Calculated properties

formula, symmetry, system, theory, remark, result
Cu7Sb, Fm-3m, -, r²SCAN, -, D(E) averaged from about 0.2 eV below to about 0.2 eV above EF 0.325 states/eV per atom
Nd2CuO4, I4/mmm, -, PBEsol+U, "doubtful: the run may have ended in a false, metastable or unconverged electronic or spin state", D(E) averaged from about 0.2 eV below to about 0.2 eV above EF 1.199 states/eV per atom; degree of spin polarisation around EF 93.34 %
ZnPd2Ag intermetallic, "Fm-3m, No. 225", -, r²SCAN, -, D(E) averaged from about 0.2 eV below to about 0.2 eV above EF 0.186 states/eV per atom; average vF 9.655 10⁵ m/s
LaPdAuSn2, P4/nmm, "+1.5% uniaxial strain along [110], other dimensions held", MVS, -, D(E) averaged from about 0.2 eV below to about 0.2 eV above EF 0.382 states/eV per atom
NbRu5Al4 intermetallic, "P4/mmm, No. 123", -, GGA-PBEsol, -, D(E) averaged from about 0.2 eV below to about 0.2 eV above EF 0.610 states/eV per atom; Voigt–Reuss–Hill shear modulus 112.9 GPa; Young's modulus E in the Hill approximation 289.8 GPa; elastic modulus C11 360.1 GPa; elastic modulus C12 151.6 GPa; elastic modulus C13 155.2 GPa
Ni3Co4Al, P4/mmm, -, rev-vdW-DF2+SOC, -, D(E) averaged from about 0.2 eV below to about 0.2 eV above EF 1.185 states/eV per atom; maximum atom-resolved spin moment 1.525 Bohr magnetons; largest single-atom μ_orb (magnitude) 0.082 Bohr magnetons
Co2Al, P63/mmc, -, GGA-PBEsol, -, D(E) averaged from about 0.2 eV below to about 0.2 eV above EF 1.623 states/eV per atom; degree of spin polarisation around EF -65.54 %; maximum atom-resolved spin moment 1.305 Bohr magnetons
Ni2Cu2Al3, I4mm, +2.4% biaxial strain in the (001) plane, GGA-PBEsol, -, D(E) averaged from about 0.2 eV below to about 0.2 eV above EF 0.339 states/eV per atom; E_strain 5.688 meV per atom; average in-plane stress (σxx + σyy)/2 (tensile > 0) 3.519 GPa
ZrTaNb, P3m1, -2.4% biaxial strain in the (0001) plane, WC, -, D(E) averaged from about 0.2 eV below to about 0.2 eV above EF 1.294 states/eV per atom; average vF 3.114 10⁵ m/s; E_strain 14.44 meV per atom; average in-plane stress (σxx + σyy)/2 (tensile > 0) -5.204 GPa
C40 TaSi2, P6422, +0.75% biaxial strain in the (0001) plane, r²SCAN, -, D(E) averaged from about 0.2 eV below to about 0.2 eV above EF 0.321 states/eV per atom; E_strain 2.112 meV per atom; average in-plane stress (σxx + σyy)/2 (tensile > 0) 3.135 GPa
cubic V3Si, -, -, GGA-PBEsol, -, D(E) averaged from about 0.2 eV below to about 0.2 eV above EF 1.526 states/eV per atom
Ta5Ti3 intermetallic, "Im-3m, No. 229", lattice parameters set to Ta5W3 values, optB86b-vdW, -, D(E) averaged from about 0.2 eV below to about 0.2 eV above EF 1.744 states/eV per atom
NbWRuNi5 intermetallic, "Pmm2, No. 25", biaxially strained by -2% in the (001) plane, r²SCAN, -, D(E) averaged from about 0.2 eV below to about 0.2 eV above EF 1.173 states/eV per atom; E_strain 9.639 meV per atom; average in-plane stress (σxx + σyy)/2 (tensile > 0) -6.385 GPa
vanadium ruthenium nickel silicide (VRuNiSi3), "Pmm2, No. 25", -, HSE06, -, D(E) averaged from about 0.2 eV below to about 0.2 eV above EF 0.336 states/eV per atom
ZrRuCoGa, F-43m, -, vdW-DF2, -, D(E) averaged from about 0.2 eV below to about 0.2 eV above EF 0.147 states/eV per atom
lanthanum gallium silicide (LaGa2Si2), "P-3m1, No. 164", -, WC, -, D(E) averaged from about 0.2 eV below to about 0.2 eV above EF 0.412 states/eV per atom
CrCoPd6, P4/mmm, -, r2SCAN+SOC, not the ground state, D(E) averaged from about 0.2 eV below to about 0.2 eV above EF 1.288 states/eV per atom; maximum atom-resolved spin moment 3.310 Bohr magnetons; largest single-atom μ_orb (magnitude) 0.073 Bohr magnetons
MnFeCo3PtNi2, "P2/m, No. 10", "(001) plane strained biaxially by +3.6%, remaining dimensions unchanged", HSE06, -, D(E) averaged from about 0.2 eV below to about 0.2 eV above EF 0.229 states/eV per atom; degree of spin polarisation around EF -25.74 %; maximum atom-resolved spin moment 4.019 Bohr magnetons
Sc4CoCu3, Pmm2, -, r²SCAN, -, D(E) averaged from about 0.2 eV below to about 0.2 eV above EF 0.696 states/eV per atom
UFe4Si4, I4/m, +3.6% biaxial strain in the (001) plane, HISS, not the ground state, D(E) averaged from about 0.2 eV below to about 0.2 eV above EF 0.259 states/eV per atom; degree of spin polarisation around EF -9.11 %; maximum atom-resolved spin moment 2.581 Bohr magnetons
In3Sb2As, "I4/mmm, No. 139", uniaxial [110] strain of -0.8%, GGA-PBEsol, -, "D(E) averaged from about 0.2 eV below to about 0.2 eV above EF 0.543 states/eV per atom; E_strain 0.721 meV per atom; σ (uniaxial, tension positive) -0.975 GPa"
YPd2Sn2 intermetallic, "I4/mmm, No. 139", -, LDA, -, D(E) averaged from about 0.2 eV below to about 0.2 eV above EF 0.537 states/eV per atom
Nb8Re, I4/mmm, at 16 GPa, r²SCAN, -, D(E) averaged from about 0.2 eV below to about 0.2 eV above EF 0.984 states/eV per atom
Ag7Zn3 intermetallic, "C2/m, No. 12", biaxially strained by -3% in the (001) plane, HSE06, -, D(E) averaged from about 0.2 eV below to about 0.2 eV above EF 0.230 states/eV per atom; E_strain 9.889 meV per atom; average in-plane stress (σxx + σyy)/2 (tensile > 0) -2.884 GPa
Sr3Ga intermetallic, "P4/mmm, No. 123", -, GGA-PBEsol, -, D(E) averaged from about 0.2 eV below to about 0.2 eV above EF 0.952 states/eV per atom; Voigt–Reuss–Hill shear modulus 12.18 GPa; Young's modulus E in the Hill approximation 30.07 GPa; elastic modulus C11 38.68 GPa; elastic modulus C12 8.47 GPa; elastic modulus C13 12.63 GPa
NaReF6, Fm-3m, -, SCAN+rVV10, "doubtful: the average over energy may be far from the value at the Fermi level itself, and can even change the other way", D(E) averaged from about 0.2 eV below to about 0.2 eV above EF 0.932 states/eV per atom
indium copper iron sulfide (InCuFe2S4), "I-42m, No. 121", lattice parameters set to InCuFe2Se4 values, OFR2, -, D(E) averaged from about 0.2 eV below to about 0.2 eV above EF 0.451 states/eV per atom; maximum atom-resolved spin moment 3.205 Bohr magnetons
V2PdCu, P4/mmm, +4.5% shear strain between [001] and [110], LDA, -, D(E) averaged from about 0.2 eV below to about 0.2 eV above EF 1.011 states/eV per atom; average vF 3.072 10⁵ m/s
zirconium palladium silicide (ZrPdSi), "P-62m, No. 189", -, vdW-DF-C09, -, D(E) averaged from about 0.2 eV below to about 0.2 eV above EF 0.437 states/eV per atom
barium hafnium bismuth oxide (Ba2HfBiO6), "R-3, No. 148", -, GGA-PBEsol, -, D(E) averaged from about 0.2 eV below to about 0.2 eV above EF 0.246 states/eV per atom
Ca2Ir2Al, Immm, +0.75% uniaxial strain along [001], GGA-PBEsol, -, "D(E) averaged from about 0.2 eV below to about 0.2 eV above EF 0.456 states/eV per atom; E_strain 0.365 meV per atom; σ (uniaxial, tension positive) 0.784 GPa"
AuSn2Bi intermetallic, "P2_1/m, No. 11", -, OFR2, -, D(E) averaged from about 0.2 eV below to about 0.2 eV above EF 0.493 states/eV per atom